Simulation summary

At the HSE06 ΔSCF on r²SCAN+rVV10 geometries level, a surface Hf atom (bonded to 5 O, and to F of the adsorbate; 0.9 Å below the adsorbate-free surface's top heavy atom; Hf-O 1.92 to 2.41 Å, Hf-adsorbate F 2.08 Å) beside reacted hexafluorobutadiene (split into C4F4 (on Hf and O) and 2 × F (on Hf)) on clean m-HfO2(001) (coverage 0.95 per nm²) (remark: its lab check passed, but had no case like this; the surface is metastable, as it has a lower form; other products may be lower; less sure for a transition metal in a compound) shows a core-level Hf 4f7/2 binding-energy shift (relative to the substrate's own line) of 0.35 eV.